Computed values

Crystal & Symmetry & System & Method & Result \\
\hline
Na-Mg-Rh-Bi compound Na26Mg26RhBi25 & #75 & no spin & r²SCAN+rVV10 & calculated band gap 0.51 eV \\
Cs4NaGeWO3F9 & R3m & - & r2SCAN meta-GGA & magnetic moment 0.00 μB/atom \\
CdIn2As2Te(10-10) slab & #156 & - & r²SCAN+rVV10 & surface energy 0.72 J/m2 \\
magnesium scandium tin oxide (Mg2Sc2Sn2O9) & #60 & - & HSE06 hybrid DFT & formation energy -2.61 eV/atom \\
AlHfF7 & P21/c & (11-2) surface & r2SCAN meta-GGA & surface energy 0.70 J/m2 \\
NaSrTeF & P4/nmm & (001) surface & r²SCAN+rVV10 & semilocal ionisation energy 3.92 eV; semilocal electron affinity 1.05 eV \\
tantalum oxide (Ta2O5) & #119 & - & r2SCAN meta-GGA & bulk modulus 200 GPa \\
LiY8Cu3P4O8 & P63mc & - & r2SCAN meta-GGA & formation energy -2.61 eV/atom \\
Ti4MoB2HTe & I4/mcm & face: (0 0 1) & PBEsol, with faces that a learned potential relaxed and DFT didn't & formation energy of a 5 nm particle, from slabs that a learned potential relaxed and DFT didn't -0.519 eV per atom \\
half-Heusler ScPtSb & F-43m & start: r²SCAN & GW (G0W0 from r²SCAN) & calculated band gap 0.83 eV \\
cobalt aluminum boride (Co16Al15B) & #225 & - & r2SCAN meta-GGA & formation energy -0.47 eV/atom \\
lithium magnesium zirconium oxide (Li2MgZrO4) & #119 & - & r²SCAN, harmonic & lowest optical phonon at Γ (negative if imaginary) by r2SCAN -85 cm⁻¹; highest phonon at Γ without the LO shift by r2SCAN 546 cm⁻¹; lowest phonon among the waves that double the cell (negative if imaginary) by r2SCAN -114 cm⁻¹; most imaginary phonon (negative, or 0 if there is none) by r2SCAN -114 cm⁻¹; top of the phonon spectrum by r2SCAN 782 cm⁻¹ \\